Computed values

Compound, Theory, Unrelaxed work of separation [J/m²], Spacing [Å], Work function of the contact [eV], Change of vacuum level on adding the sheet [eV]
1L SnS₂ supported on Pd (100), r²SCAN+rVV10, 2.034, 1.938, 5.150, 0.154